Calculated properties

KC2N2I (space group C2/m) by AM05 => atomic volume 26.6 Å³/atom
CsRbHOI (space group Cm) by SevenNet-l3i5 (machine-learned potential) => G_Hill 4.13 GPa, Young's modulus E in the Hill approximation 10.72 GPa, νH 0.298, polycrystalline longitudinal sound velocity 2.059 km s⁻¹, speed of sound (shear waves, polycrystal) 1.104 km s⁻¹, elastic Debye temperature θD 111.7 K